First-principles data

We ran ωB97M-V//ωB97X-D3(BJ) on the gas-phase dissociation Si(OEt)3⁻ → Si(OEt)2⁻ + OEt (remark: not checked against measurements; a structure keeps a stray imaginary mode) and found that its reaction energy for dissociation at 0 K is 4.50 eV.
We ran transition-state theory on PBEsol with r²SCAN+rVV10's prefactor on a single Cu adatom at an A-type step on Cu(111) with Mg in every other edge site (remark: the same calculation in r2SCAN+rVV10 missed its lab check on barriers; the adatom is metastable, as it's lower once it enters or rearranges the surface; the added element's arrangement is assumed) and found that its terrace site-to-site jump frequency per path at 25 °C is 9.3e+10 s⁻¹.